WC predicts that Fe3GaAl (space group R-3m) has a DOS within ~0.4 eV of E$_{F}$ of 0.686 states/eV per atom, a spin polarisation in the vicinity of the Fermi level of -32.70 % and a maximum site-projected spin moment of 1.876 μB.

optB86b-vdW predicts that B$_{2}$FeMn$_{2}$ (space group P4/mbm, No. 127) has a DOS within ~0.4 eV of E$_{F}$ of 0.804 states/eV per atom, a spin polarisation in the vicinity of the Fermi level of 19.65 % and a maximum site-projected spin moment of 1.785 μB.

PBEsol+SOC predicts that Al$_{2}$Fe (space group P4/mmm, No. 123) has a DOS within ~0.4 eV of E$_{F}$ of 0.608 states/eV per atom, a maximum site-projected spin moment of 0.848 μB and a highest atom-resolved orbital moment m$_{L}$ in absolute value of 0.025 μB.

HSE06 hybrid DFT gives Ag substituting for Mg in MgZrIn6 (space group P4/mmm) (1 in 4) a DOS within ~0.4 eV of E$_{F}$ of 0.396 states/eV per atom.

r2SCAN meta-GGA gives Y4Pt6ZnPdCd4 (space group Cm) a DOS within ~0.4 eV of E$_{F}$ of 0.412 states/eV per atom and a mixing energy relative to Y$_{2}$Pt$_{3}$PdCd$_{2}$ and Y$_{2}$Pt$_{3}$ZnCd$_{2}$ in the P3m1 structure of -1.858 meV/atom.

MS-PBEl gives a neutral vacancy on the zirconium sublattice in AgIrScZr (space group F$\bar{4}$3m, No. 216) (32-site supercell) a DOS within ~0.4 eV of E$_{F}$ of 0.711 states/eV per atom.

DFT (PBEsol) gives Ag$_{3}$Hf$_{3}$HgMg$_{2}$Ti$_{3}$ (space group Cmm2, No. 35) a DOS within ~0.4 eV of E$_{F}$ of 0.662 states/eV per atom, a G$_{H}$ of 44.00 GPa, a Hill Young's modulus E$_{H}$ of 114.7 GPa, a highest phonon frequency at q = 0 for the cell used in the calculation of 260.6 cm⁻¹, a mixing energy relative to MgHfTiAg and HgHfTiAg in the P4mm structure of -24.29 meV/atom and a VRH Poisson's ratio of 0.304.

rMS-RPBEl predicts that Pd$_{20}$Te$_{7}$ (space group R$\bar{3}$, No. 148) has a DOS within ~0.4 eV of E$_{F}$ of 0.436 states/eV per atom.

HSE06 hybrid DFT gives Ag substituting for Ti in β-Ti3Au (space group Pm-3n) (1 in 24) a DOS within ~0.4 eV of E$_{F}$ of 0.625 states/eV per atom.

DFT-LDA predicts that Pt$_{2}$SSe$_{2}$Te (space group Cm, No. 8) has a DOS within ~0.4 eV of E$_{F}$ of 0.245 states/eV per atom.

vdW-DF-C09 gives ordered Fe$_{3}$Ga$_{0.5}$Al$_{0.5}$ (space group P4/mmm, No. 123) a DOS within ~0.4 eV of E$_{F}$ of 0.703 states/eV per atom, a spin polarisation in the vicinity of the Fermi level of -19.55 % and a maximum site-projected spin moment of 2.293 μB.

r²SCAN+rVV10 gives a neutral iridium-on-chromium antisite defect in CrIr$_{2}$Rh (space group P4/mmm, No. 123) (32-site supercell) a DOS within ~0.4 eV of E$_{F}$ of 0.797 states/eV per atom, a spin polarisation in the vicinity of the Fermi level of 27.67 %, a M$_{tot}$ per cell of 11.53 μB and a maximum site-projected spin moment of 2.569 μB.

HSE06 hybrid DFT gives a neutral Al-on-Zr antisite in ZrGaAl2 (space group I4/mmm) (36-atom cell) a DOS within ~0.4 eV of E$_{F}$ of 0.248 states/eV per atom.

HSE06 hybrid DFT predicts that TaNb5Co4Cu2 (space group I4/mmm) has a DOS within ~0.4 eV of E$_{F}$ of 0.716 states/eV per atom and a mixing energy relative to Ta$_{3}$Co$_{2}$Cu and Nb$_{3}$Co$_{2}$Cu in the P4/mmm structure of -5.966 meV/atom.

HSE06 hybrid DFT gives niobium-site bismuth in CNb$_{2}$ (space group P$\bar{3}$m1, No. 164) (on 1 of 18 sublattice sites) a DOS within ~0.4 eV of E$_{F}$ of 0.277 states/eV per atom.

MS1 gives Mo substituting for V (next to 12 V and 2 Zn) in V8Zn (space group I4/mmm) (1 in 24) a DOS within ~0.4 eV of E$_{F}$ of 1.205 states/eV per atom.